| formula | symmetry | theory | calculated smallest direct gap [eV] | reciprocal of the direction-averaged inverse hole effective mass [m0] | shear modulus (VRH average) [GPa] | Hill-averaged Young's modulus [GPa] | elastic constant C11 [GPa] | elastic constant C12 [GPa] |
|---|---|---|---|---|---|---|---|---|
| cubic Ra2ZnWO6 | No. 225 | HISS | 5.413 | 0.991 | 49.64 | 133.4 | 165.0 | 131.2 |